Simulation summary

| Crystal | Space group | Case | Theory | Remark | Net moment [μB per atom] |
|---|---|---|---|---|---|
| tetragonal GaMnIr2 | P4/mmm, tetragonal | spins up-up-down | r2SCAN | - | 0.3 |
| tetragonal Mn5SeTe4 | I-4m2, tetragonal | spins ferromagnetic | PBEsol | - | 2.4 |
| cubic Y2MnS4 | Fd-3m, cubic | +1% uniaxial strain along [001] | HSE06 | - | 0.7 |
| tetragonal Cu2CrGeSe4 | I-42m, tetragonal | +3% biaxial strain in the (001) plane | r2SCAN | - | 0.5 |
| Fe6SiC2F6 | P-31m | on the lattice of Ti6SiC2F6 | rev-vdW-DF2 | - | 0.8 |
| Ca2CuAgNiO2S2 | I-4m2 | - | LDA | - | 0.0 |
| cubic manganese hexafluorotitanate | Fm-3m, cubic | - | DD-r2SCANH | - | 0.6 |
| cubic Cs2NaFeBr6 | Fm-3m, cubic | - | mBEEF | not the ground state | 0.5 |
| triclinic CuAs2O6 | P-1, triclinic | - | CAM-B3LYP | - | 0.1 |
| tetragonal IrNi8 | I4/mmm, tetragonal | - | PBEsol | - | 0.6 |
| hexagonal Y2Co6Al3B | P-6m2, hexagonal | on the lattice of Y2Ir6Al3B | PBEsol | - | 0.2 |
| Fe3Si4 | C2/m | spins alternating (010) planes | BEEF-vdW | - | 0.0 |
| tetragonal NiRh3Co4 | P4mm, tetragonal | -2.25% uniaxial strain along [110] | PBEsol | - | 0.9 |
| UPtSn | F-43m | - | r2SCAN+SOC | - | 0.6 |
| tetragonal PuGe3 | P4/mmm, tetragonal | - | LDA | - | 0.0 |
| tetragonal TiCu2Al | P4/mmm, tetragonal | - | r2SCAN | - | 0.2 |
| rhombohedral GdTlS2 | R-3m, rhombohedral | - | PBEsol | - | 1.8 |
| hexagonal manganese carbodiimide | P-6m2, hexagonal | - | LDA | - | 0.0 |
| orthorhombic EuAu | Cmcm, orthorhombic | -1.6% biaxial strain in the (001) plane | PBEsol | - | 3.6 |
| ReRh5Ni2 | I4/mmm | at 8 GPa | r2SCAN | - | 0.2 |
| CoPd5 | Cmmm | at 2.5 GPa | PBEsol | - | 0.6 |
| tetragonal Rb2AgHoF6 | P4/mmm, tetragonal | - | mBEEF | - | 0.4 |
| C12H10CuN12 | P-1 | +1.5% biaxial strain in the (001) plane | HSE06+D3(BJ) | - | 0.0 |
| cubic CrNi2Al | Fm-3m, cubic | - | HSE06 | - | 1.3 |
| hexagonal gadolinium oxide | P-3m1, trigonal | +1% biaxial strain in the (10-10) plane | HSE06 | - | 2.8 |
| rhombohedral VMn2GaO6 | R3, rhombohedral | +1.6% biaxial strain in the (0001) plane | PBEsol | - | 1.0 |
| orthorhombic FeCo3Pd3 | Imm2, orthorhombic | - | r2SCAN | doubtful: it relaxed to a cell whose proportions differ from the given one's by over 8% | 1.4 |
| trigonal CsCrTeO6 | P312, trigonal | at 5 GPa | WC | - | 0.1 |
| tetragonal CrFe2Ni9 | P4/mmm, tetragonal | - | LDA | - | 1.0 |
| rhombohedral Hf2FeN | R-3m, rhombohedral | - | PBEsol+SOC | - | 0.2 |
| tetragonal CoPd2Zn | P4mm, tetragonal | - | mBEEF | - | 0.5 |
| orthorhombic CoPd2 | Immm, orthorhombic | spins up-down-up-down | PBEsol | - | 0.0 |